Calculated properties

HSE12+SOC predicts that Au<sub>2</sub>Cu<sub>3</sub>In<sub>2</sub>Ni in No. 38 has an electronic density of states near the Fermi level (within about 0.2 eV) of 0.233 states/eV per atom.
In experiments on unstrained ZnS (phase not stated), the hole mass is 0.59 m_e. vdW-DF-C09 predicts that 15R-zinc(II) sulfide in No. 160 (uniaxial [0001] strain of +1.5%, laterally clamped) has a directionally averaged hole effective mass (harmonic mean) of 0.426 m₀.